Simulation summary

Compound & Case & Functional & Remark & Result \\
\hline
gaseous SnMe2(CF3) & name: dimethyl(trifluoromethyl)tin & binary-encounter-Bethe (BEB) theory on G0W0 levels//ωB97X-D3(BJ) & not checked against measurements & Maxwellian-averaged ionization rate coefficient at an electron temperature of 2 eV 3.8e-16 m³/s; Maxwellian-averaged ionization rate coefficient at an electron temperature of 3 eV 2.8e-15 m³/s; Maxwellian-averaged ionization rate coefficient at an electron temperature of 5 eV 1.8e-14 m³/s; Maxwellian-averaged ionization rate coefficient at an electron temperature of 10 eV 9.6e-14 m³/s \\
gaseous CuCl(NH2) & name: amidochlorocopper & binary-encounter-Bethe (BEB) theory on G0W0 levels//ωB97X-D3(BJ) & not checked against measurements & Maxwellian-averaged ionization rate coefficient at an electron temperature of 2 eV 2.2e-16 m³/s; Maxwellian-averaged ionization rate coefficient at an electron temperature of 3 eV 1.8e-15 m³/s; Maxwellian-averaged ionization rate coefficient at an electron temperature of 5 eV 1.2e-14 m³/s; Maxwellian-averaged ionization rate coefficient at an electron temperature of 10 eV 6e-14 m³/s \\
gaseous SnH3(iPr) & name: trihydrido(isopropyl)tin & binary-encounter-Bethe (BEB) theory on G0W0 levels//ωB97X-D3(BJ) & not checked against measurements & Maxwellian-averaged ionization rate coefficient at an electron temperature of 2 eV 3.5e-16 m³/s; Maxwellian-averaged ionization rate coefficient at an electron temperature of 3 eV 3.1e-15 m³/s; Maxwellian-averaged ionization rate coefficient at an electron temperature of 5 eV 2.1e-14 m³/s; Maxwellian-averaged ionization rate coefficient at an electron temperature of 10 eV 1.1e-13 m³/s \\
gaseous AsBr3 & name: arsenic tribromide & binary-encounter-Bethe (BEB) theory on G0W0 levels//ωB97X-D3(BJ) & not checked against measurements & Maxwellian-averaged ionization rate coefficient at an electron temperature of 2 eV 5.7e-16 m³/s; Maxwellian-averaged ionization rate coefficient at an electron temperature of 3 eV 4.7e-15 m³/s; Maxwellian-averaged ionization rate coefficient at an electron temperature of 5 eV 2.9e-14 m³/s; Maxwellian-averaged ionization rate coefficient at an electron temperature of 10 eV 1.4e-13 m³/s \\
gaseous CHCl2I & name: dichloroiodomethane & binary-encounter-Bethe (BEB) theory on G0W0 levels//ωB97X-D3(BJ) & not checked against measurements & Maxwellian-averaged ionization rate coefficient at an electron temperature of 2 eV 4.5e-16 m³/s; Maxwellian-averaged ionization rate coefficient at an electron temperature of 3 eV 3.7e-15 m³/s; Maxwellian-averaged ionization rate coefficient at an electron temperature of 5 eV 2.3e-14 m³/s; Maxwellian-averaged ionization rate coefficient at an electron temperature of 10 eV 1.1e-13 m³/s \\
gaseous Co(CO)2(NO)(thf) & name: dicarbonyl(nitrosyl)(tetrahydrofuran)cobalt & binary-encounter-Bethe (BEB) theory on Hartree-Fock orbitals with an ωB97M-V threshold & not checked against measurements; its ionization threshold is unsure; Hartree-Fock's electronic state differs from DFT's, so it's rougher; spin-contaminated & Maxwellian-averaged ionization rate coefficient at an electron temperature of 2 eV 6.6e-16 m³/s; Maxwellian-averaged ionization rate coefficient at an electron temperature of 3 eV 3.8e-15 m³/s; Maxwellian-averaged ionization rate coefficient at an electron temperature of 5 eV 2.2e-14 m³/s; Maxwellian-averaged ionization rate coefficient at an electron temperature of 10 eV 1.2e-13 m³/s \\
gaseous GeMe2(tBu) & name: (tert-butyl)dimethylgermanium & binary-encounter-Bethe (BEB) theory on G0W0 levels//ωB97X-D3(BJ) & not checked against measurements & Maxwellian-averaged ionization rate coefficient at an electron temperature of 2 eV 9e-16 m³/s; Maxwellian-averaged ionization rate coefficient at an electron temperature of 3 eV 5.9e-15 m³/s; Maxwellian-averaged ionization rate coefficient at an electron temperature of 5 eV 3.4e-14 m³/s; Maxwellian-averaged ionization rate coefficient at an electron temperature of 10 eV 1.7e-13 m³/s \\
gaseous CHCl=CHCl & name: (Z)-1,2-dichloroethylene & binary-encounter-Bethe (BEB) theory on G0W0 levels//ωB97X-D3(BJ) & not checked against measurements & Maxwellian-averaged ionization rate coefficient at an electron temperature of 2 eV 2.5e-16 m³/s; Maxwellian-averaged ionization rate coefficient at an electron temperature of 3 eV 2.2e-15 m³/s; Maxwellian-averaged ionization rate coefficient at an electron temperature of 5 eV 1.5e-14 m³/s; Maxwellian-averaged ionization rate coefficient at an electron temperature of 10 eV 7.9e-14 m³/s \\
gaseous Y(NEtMe)2(OH) & name: bis(ethylmethylamido)(hydroxo)yttrium & binary-encounter-Bethe (BEB) theory on G0W0 levels//ωB97X-D3(BJ) & not checked against measurements & Maxwellian-averaged ionization rate coefficient at an electron temperature of 2 eV 1.4e-15 m³/s; Maxwellian-averaged ionization rate coefficient at an electron temperature of 3 eV 8.9e-15 m³/s; Maxwellian-averaged ionization rate coefficient at an electron temperature of 5 eV 4.9e-14 m³/s; Maxwellian-averaged ionization rate coefficient at an electron temperature of 10 eV 2.3e-13 m³/s \\
gaseous iPr-amd & name: the neutral radical of the N,N'-diisopropylacetamidinato ligand & binary-encounter-Bethe (BEB) theory on Hartree-Fock orbitals with an ωB97M-V threshold & not checked against measurements & Maxwellian-averaged ionization rate coefficient at an electron temperature of 2 eV 4.3e-16 m³/s; Maxwellian-averaged ionization rate coefficient at an electron temperature of 3 eV 3.6e-15 m³/s \\
gaseous MoCl(NCMe) & name: (acetonitrile)chloromolybdenum & binary-encounter-Bethe (BEB) theory on G0W0 levels//ωB97X-D3(BJ) & not checked against measurements; a ground state's spin is unsure & Maxwellian-averaged ionization rate coefficient at an electron temperature of 2 eV 1.8e-15 m³/s; Maxwellian-averaged ionization rate coefficient at an electron temperature of 3 eV 9.1e-15 m³/s; Maxwellian-averaged ionization rate coefficient at an electron temperature of 5 eV 4.1e-14 m³/s; Maxwellian-averaged ionization rate coefficient at an electron temperature of 10 eV 1.6e-13 m³/s \\
gaseous IrCp(vtms) & name: (cyclopentadienyl)(vinyltrimethylsilane)iridium & binary-encounter-Bethe (BEB) theory on Hartree-Fock orbitals with an ωB97M-V threshold & not checked against measurements & Maxwellian-averaged ionization rate coefficient at an electron temperature of 2 eV 1.8e-15 m³/s; Maxwellian-averaged ionization rate coefficient at an electron temperature of 3 eV 1e-14 m³/s; Maxwellian-averaged ionization rate coefficient at an electron temperature of 5 eV 5.4e-14 m³/s; Maxwellian-averaged ionization rate coefficient at an electron temperature of 10 eV 2.5e-13 m³/s \\
gaseous RuH & name: ruthenium monohydride & binary-encounter-Bethe (BEB) theory on G0W0 levels//ωB97X-D3(BJ) & not checked against measurements & Maxwellian-averaged ionization rate coefficient at an electron temperature of 2 eV 8.7e-16 m³/s; Maxwellian-averaged ionization rate coefficient at an electron temperature of 3 eV 4.7e-15 m³/s; Maxwellian-averaged ionization rate coefficient at an electron temperature of 5 eV 2.1e-14 m³/s; Maxwellian-averaged ionization rate coefficient at an electron temperature of 10 eV 7.9e-14 m³/s \\
gaseous InO(OH) & name: hydroxooxoindium & binary-encounter-Bethe (BEB) theory on G0W0 levels//ωB97X-D3(BJ) & not checked against measurements & Maxwellian-averaged ionization rate coefficient at an electron temperature of 2 eV 2.5e-16 m³/s; Maxwellian-averaged ionization rate coefficient at an electron temperature of 3 eV 1.9e-15 m³/s; Maxwellian-averaged ionization rate coefficient at an electron temperature of 5 eV 1.1e-14 m³/s; Maxwellian-averaged ionization rate coefficient at an electron temperature of 10 eV 5.5e-14 m³/s \\
gaseous SiH3(hfac) & name: (hexafluoroacetylacetonato)silane & binary-encounter-Bethe (BEB) theory on G0W0 levels//ωB97X-D3(BJ) & not checked against measurements & Maxwellian-averaged ionization rate coefficient at an electron temperature of 2 eV 1.7e-16 m³/s; Maxwellian-averaged ionization rate coefficient at an electron temperature of 3 eV 1.8e-15 m³/s; Maxwellian-averaged ionization rate coefficient at an electron temperature of 5 eV 1.6e-14 m³/s; Maxwellian-averaged ionization rate coefficient at an electron temperature of 10 eV 1.1e-13 m³/s \\
gaseous RuEt(CO)2 & name: dicarbonyl(ethyl)ruthenium & binary-encounter-Bethe (BEB) theory on G0W0 levels//ωB97X-D3(BJ) & not checked against measurements & Maxwellian-averaged ionization rate coefficient at an electron temperature of 2 eV 8.1e-16 m³/s; Maxwellian-averaged ionization rate coefficient at an electron temperature of 3 eV 5.2e-15 m³/s; Maxwellian-averaged ionization rate coefficient at an electron temperature of 5 eV 2.9e-14 m³/s; Maxwellian-averaged ionization rate coefficient at an electron temperature of 10 eV 1.3e-13 m³/s \\
gaseous MoCl5(NCO) & name: pentachloro(isocyanato)molybdenum & binary-encounter-Bethe (BEB) theory on G0W0 levels//ωB97X-D3(BJ) & not checked against measurements & Maxwellian-averaged ionization rate coefficient at an electron temperature of 2 eV 5.1e-16 m³/s; Maxwellian-averaged ionization rate coefficient at an electron temperature of 3 eV 4.8e-15 m³/s; Maxwellian-averaged ionization rate coefficient at an electron temperature of 5 eV 3.4e-14 m³/s; Maxwellian-averaged ionization rate coefficient at an electron temperature of 10 eV 1.8e-13 m³/s \\
gaseous ScCl2(NEt2) & name: dichloro(diethylamido)scandium & binary-encounter-Bethe (BEB) theory on G0W0 levels//ωB97X-D3(BJ) & not checked against measurements & Maxwellian-averaged ionization rate coefficient at an electron temperature of 2 eV 6.4e-16 m³/s; Maxwellian-averaged ionization rate coefficient at an electron temperature of 3 eV 5.2e-15 m³/s; Maxwellian-averaged ionization rate coefficient at an electron temperature of 5 eV 3.4e-14 m³/s; Maxwellian-averaged ionization rate coefficient at an electron temperature of 10 eV 1.7e-13 m³/s \\
gaseous LaH(OEt)2 & name: diethoxohydridolanthanum & binary-encounter-Bethe (BEB) theory on Hartree-Fock orbitals with an ωB97M-V threshold & not checked against measurements & Maxwellian-averaged ionization rate coefficient at an electron temperature of 2 eV 7.7e-16 m³/s; Maxwellian-averaged ionization rate coefficient at an electron temperature of 3 eV 5e-15 m³/s; Maxwellian-averaged ionization rate coefficient at an electron temperature of 5 eV 2.9e-14 m³/s; Maxwellian-averaged ionization rate coefficient at an electron temperature of 10 eV 1.4e-13 m³/s \\
gaseous C2F2 & name: difluoroacetylene & binary-encounter-Bethe (BEB) theory on G0W0 levels//ωB97X-D3(BJ) & not checked against measurements & Maxwellian-averaged ionization rate coefficient at an electron temperature of 2 eV 7.1e-17 m³/s; Maxwellian-averaged ionization rate coefficient at an electron temperature of 3 eV 6.6e-16 m³/s; Maxwellian-averaged ionization rate coefficient at an electron temperature of 5 eV 4.9e-15 m³/s; Maxwellian-averaged ionization rate coefficient at an electron temperature of 10 eV 3e-14 m³/s \\
gaseous GaI2 & name: gallium diiodide & binary-encounter-Bethe (BEB) theory on G0W0 levels//ωB97X-D3(BJ) & not checked against measurements & Maxwellian-averaged ionization rate coefficient at an electron temperature of 2 eV 9.1e-16 m³/s; Maxwellian-averaged ionization rate coefficient at an electron temperature of 3 eV 6.2e-15 m³/s; Maxwellian-averaged ionization rate coefficient at an electron temperature of 5 eV 3.3e-14 m³/s; Maxwellian-averaged ionization rate coefficient at an electron temperature of 10 eV 1.4e-13 m³/s \\
gaseous Ti(OMe)4(SMe2) & name: (dimethyl sulfide)tetramethoxotitanium & binary-encounter-Bethe (BEB) theory on G0W0 levels//ωB97X-D3(BJ) & not checked against measurements & Maxwellian-averaged ionization rate coefficient at an electron temperature of 2 eV 9.2e-16 m³/s; Maxwellian-averaged ionization rate coefficient at an electron temperature of 3 eV 7.2e-15 m³/s; Maxwellian-averaged ionization rate coefficient at an electron temperature of 5 eV 4.6e-14 m³/s; Maxwellian-averaged ionization rate coefficient at an electron temperature of 10 eV 2.4e-13 m³/s \\
gaseous ReOF & name: fluorooxorhenium & binary-encounter-Bethe (BEB) theory on G0W0 levels//ωB97X-D3(BJ) & not checked against measurements & Maxwellian-averaged ionization rate coefficient at an electron temperature of 2 eV 2.9e-16 m³/s; Maxwellian-averaged ionization rate coefficient at an electron temperature of 3 eV 2e-15 m³/s; Maxwellian-averaged ionization rate coefficient at an electron temperature of 5 eV 1.2e-14 m³/s; Maxwellian-averaged ionization rate coefficient at an electron temperature of 10 eV 5.6e-14 m³/s \\
gaseous AsH2(tBu) & name: (tert-butyl)arsine & binary-encounter-Bethe (BEB) theory on G0W0 levels//ωB97X-D3(BJ) & not checked against measurements & Maxwellian-averaged ionization rate coefficient at an electron temperature of 2 eV 4.6e-16 m³/s; Maxwellian-averaged ionization rate coefficient at an electron temperature of 3 eV 3.7e-15 m³/s; Maxwellian-averaged ionization rate coefficient at an electron temperature of 5 eV 2.4e-14 m³/s; Maxwellian-averaged ionization rate coefficient at an electron temperature of 10 eV 1.2e-13 m³/s \\